GeO2 in P42/mnm, slip along [001] on the (010) plane, d = 0.49 Å between the atomic planes on either side of the cut
functional: r2SCAN
remark: not checked against measurements
unstable SFE with out-of-plane relaxation only: 3327 mJ/m²
fraction of the full slip at which the generalized stacking fault energy peaks, relaxed only along the normal: 0.5
ideal shear strength (atoms relaxed only normal to the slip plane): 47.43 GPa

NiSi2 in Fm-3m, γ-line for a rigid shift of 1/2[1-10] on the (111) plane, cut at d = 1.58 Å, in-plane biaxial strain ε∥ = +2% (tension positive)
functional: r2SCAN
remark: not checked against measurements
unstable SFE with out-of-plane relaxation only: 1102 mJ/m²
fraction of the full slip at which the generalized stacking fault energy peaks, relaxed only along the normal: 0.5
ideal shear strength (atoms relaxed only normal to the slip plane): 12.95 GPa

AlTi in P4/mmm, γ-line for a rigid shift of 1/2[1-10] on the (111) plane, 2% biaxial compressive strain in the plane
functional: RPBE on r2SCAN geometries
remark: not checked against measurements
unstable SFE with out-of-plane relaxation only: 828 mJ/m²

AlNi in Pm-3m, slip along [001] on the (110) plane
functional: RPBE on r2SCAN geometries
remark: not checked against measurements
unstable SFE with out-of-plane relaxation only: 1166 mJ/m²

InP in F-43m, slip by 1/2[1-10] on (111), in the shuffle set, with 10×10²⁰ free electrons per cm³
functional: r2SCAN
remark: not checked against measurements
unstable SFE with out-of-plane relaxation only: 768 mJ/m²
fraction of the full slip at which the generalized stacking fault energy peaks, relaxed only along the normal: 0.5
ideal shear strength (atoms relaxed only normal to the slip plane): 5.91 GPa

CoSi2 in Fm-3m, slip by 1/2[1-10] on (110), between atomic planes 1.88 Å apart
functional: RPBE on r2SCAN geometries
remark: not checked against measurements
unstable stacking-fault energy, also relaxed sideways: 1060 mJ/m²

GaP in P63mc, γ-line for a rigid shift of 1/3[-12-10] on the (10-10) plane, d = 2.22 Å between the atomic planes on either side of the cut
functional: HSE06 on r2SCAN geometries
remark: not checked against measurements
unstable SFE with out-of-plane relaxation only: 1522 mJ/m²

GaSb in F-43m, γ-line for a rigid shift of 1/6[11-2] on the (111) plane, slip between the narrowly spaced planes (glide set), 2×10²⁰ conduction electrons per cubic centimetre
functional: PBEsol on r2SCAN geometries
remark: not checked against measurements
unstable SFE with out-of-plane relaxation only: 1074 mJ/m²
GSFE at full slip (normal relaxation only): 48.3 mJ/m²

Si in Fd-3m, slip by 1/2[1-10] on (111), in the shuffle set, under 3% compressive strain along the plane's normal, counting the work against that constant stress
functional: r2SCAN
remark: not checked against measurements
unstable SFE with out-of-plane relaxation only: 1753 mJ/m²
fraction of the full slip at which the generalized stacking fault energy peaks, relaxed only along the normal: 0.5
ideal shear strength (atoms relaxed only normal to the slip plane): 15.94 GPa

AlN in P63mc, slip by 1/3[1-100] on (0001), in the glide set, with 10×10²⁰ free holes per cm³
functional: HSE06 on r2SCAN geometries
remark: not checked against measurements; the cell has little or no gap
unstable SFE with out-of-plane relaxation only: 2096 mJ/m²
GSFE at full slip (normal relaxation only): 236 mJ/m²

ZnSe in F-43m, γ-line for a rigid shift of 1/2[110] on the (001) plane, d = 1.42 Å between the atomic planes on either side of the cut
functional: r2SCAN
remark: not checked against measurements
unstable SFE with out-of-plane relaxation only: 1735 mJ/m²
fraction of the full slip at which the generalized stacking fault energy peaks, relaxed only along the normal: 0.5
ideal shear strength (atoms relaxed only normal to the slip plane): 14.76 GPa

CaF2 in Fm-3m, γ-line for a rigid shift of 1/2[1-10] on the (111) plane, d = 1.57 Å between the atomic planes on either side of the cut
functional: PBEsol on r2SCAN geometries
remark: not checked against measurements
unstable SFE with out-of-plane relaxation only: 850 mJ/m²

TaC in Fm-3m, slip by 1/2[1-10] on (110), under 3% tensile strain along the plane's normal, counting the work against that constant stress
functional: PBEsol on r2SCAN geometries
remark: not checked against measurements
unstable SFE with out-of-plane relaxation only: 1056 mJ/m²

ZnS in F-43m, γ-line for a rigid shift of 1/2[1-10] on the (111) plane, shuffle-set slip, in-plane biaxial strain of −2% (negative = compressive)
functional: PBEsol on r2SCAN geometries
remark: not checked against measurements
unstable stacking-fault energy, also relaxed sideways: 778 mJ/m²

GaAs in P63mc, γ-line for a rigid shift of 1/3[-12-10] on the (10-10) plane, d = 2.31 Å between the atomic planes on either side of the cut
functional: HSE06 on r2SCAN geometries
remark: not checked against measurements
unstable stacking-fault energy, also relaxed sideways: 1050 mJ/m²

CdSe in P63mc, γ-line for a rigid shift of 1/3[1-100] on the (0001) plane, glide set
functional: PBEsol on r2SCAN geometries
remark: not checked against measurements
unstable SFE with out-of-plane relaxation only: 602 mJ/m²
GSFE at full slip (normal relaxation only): 2.9 mJ/m²

BN in P63mc, γ-line for a rigid shift of 1/3[-12-10] on the (10-10) plane, d = 1.47 Å between the atomic planes on either side of the cut
functional: r2SCAN
remark: not checked against measurements
unstable SFE with out-of-plane relaxation only: 5782 mJ/m²
fraction of the full slip at which the generalized stacking fault energy peaks, relaxed only along the normal: 0.5
ideal shear strength (atoms relaxed only normal to the slip plane): 91.83 GPa

AlSb in F-43m, γ-line for a rigid shift of 1/2[1-10] on the (111) plane, on the shuffle plane, 3% out-of-plane stretch, constant-stress work term included
functional: LDA on r2SCAN geometries
remark: not checked against measurements
unstable SFE with out-of-plane relaxation only: 866 mJ/m²

Pd in Fm-3m, γ-line for a rigid shift of 1/6[11-2] on the (111) plane, next to a pre-existing ISF, as in twin formation
functional: RPBE on r2SCAN geometries
remark: not checked against measurements
unstable stacking energy measured from the perfect lattice, with relaxation only perpendicular to the slip plane: 250 mJ/m²
generalised planar fault energy at full slip, measured from the fault-free crystal, with relaxation restricted to the normal direction: 125 mJ/m²

C in Fd-3m, slip by 1/2[1-10] on (111), in the shuffle set, with 2×10²⁰ free electrons per cm³
functional: LDA on r2SCAN geometries
remark: not checked against measurements
unstable SFE with out-of-plane relaxation only: 9710 mJ/m²

HfC in Fm-3m, slip by 1/2[1-10] on (110)
functional: r2SCAN
remark: not checked against measurements
unstable SFE with out-of-plane relaxation only: 2322 mJ/m²
fraction of the full slip at which the generalized stacking fault energy peaks, relaxed only along the normal: 0.5
ideal shear strength (atoms relaxed only normal to the slip plane): 23.58 GPa

WC in P-6m2, slip along [0001] on the (01-10) plane
functional: LDA on r2SCAN geometries
remark: not checked against measurements
unstable SFE with out-of-plane relaxation only: 3140 mJ/m²

PtGe in Pnma, slip along [010] on the (101) plane, interplanar spacing at the slip plane 1.60 Å, lattice parameters b < a < c
functional: r2SCAN
remark: not checked against measurements
unstable stacking-fault energy, also relaxed sideways: 499 mJ/m²
fractional slip displacement at the energy maximum, with lateral as well as normal relaxation: 0.29

InAs in F-43m, slip by 1/2[1-10] on (110)
functional: LDA on r2SCAN geometries
remark: not checked against measurements
unstable SFE with out-of-plane relaxation only: 1033 mJ/m²